Calculated properties

With DFT-r2SCAN, we obtain for a Zn atom (bonded to 4 O; to 5 O without the defect; 3.72 Å from the defect) at interstitial H (charge -1; as a hydroxyl; nearest metals Ga at 2.4 Å, Zn at 2.5 Å, In at 3.1 Å, Ga at 3.4 Å and Zn at 3.6 Å) in low-density amorphous InGaZnO₄ (5.53 g/cm³) (remark: such values missed their lab check; a learned potential made the glass; metals trap two of the electrons, and in HSE06 such forms are almost never as stable as charge +1; includes a lasting rearrangement of the glass; the sign means little, as η is near 1) a ⁶⁷Zn NQCC (C_Q) of -20.8 MHz and a quadrupolar asymmetry parameter η_Q of 0.93.